First-principles data

At the r2SCAN level, orthorhombic YbMgGe (Pnma) (remark: doubtful: the gap is so narrow that the bands may be crossed or inverted; 4f levels left out) shows a calculated smallest direct gap of 0.251 eV.
At the HSE06+D3 level, In8Se5S3 (Cm) shows a mean distance from S to its 3 nearest neighbours of 2.531 Å and a mean distance from Se to its 3 nearest neighbours of 2.633 Å.
According to HSE06, a (0001) film of YbAl2Ge2 (about 14 Å thick, with Cd for the outermost Al) has a calculated band gap of 0.00 eV.
At the r2SCAN level, monoclinic Pb5SnS2Te4 (Pm) shows a lattice constant a of 7.719 Å, a lattice constant b of 4.476 Å and a lattice constant c of 11.08 Å.
At the HSE06 level, monoclinic Cs2PbSnGeTe4 (Cm) shows a mean distance from Sn to its 5 nearest neighbours of 3.060 Å and a mean distance from Ge to its 5 nearest neighbours of 2.961 Å.
According to r²SCAN+D3(BJ)-ATM, a Vac_Zr (q = 0) center (site 1 of 2) in triclinic CaSc2Zr3N6 (P-1) (36-atom cell, from the pure elements) (remark: doubtful: it includes the strain energy of another functional's geometry) has a formation energy of 5.82 eV.
At the HISS level, the rhombohedral Ga5NP3As(11-20) surface (R3m) (3.8 Å film) shows an ionization energy of 6.49 eV.
According to r2SCAN, a C_Si center in rhombohedral Ge5Si (R32) (1 in 8) has a lattice constant a of 6.812 Å, a lattice constant c of 19.49 Å, a mean distance from the doped site to its 4 nearest neighbours of 2.071 Å and a change in volume per atom of -2.300 %.
According to PBEsol, rhombohedral Ba3MgY3Se8 (R-3m) has a density of states within about 0.4 eV of the Fermi level of 0.210 states/eV per atom.
According to PBEsol, LaTiO3 (C2/m) has a density of states within about 0.2 eV of the Fermi level of 0.259 states/eV per atom.
At the SG4 level, the trigonal K2AlF6(10-10) surface (P-3m1) (9.7 Å film) (remark: doubtful: a missing or small moment may come from starting with too little spin, or none) shows a calculated band gap of 0.00 eV.
According to r2SCAN, a neutral Nb vacancy (site 1 of 2) in TaNb2MoCo12 (I4mm) (32-atom cell) (remark: doubtful: the cells may be in different spin or electronic states, so their differences needn't come from the stated change) has a density of states within about 0.4 eV of the Fermi level of 0.707 states/eV per atom.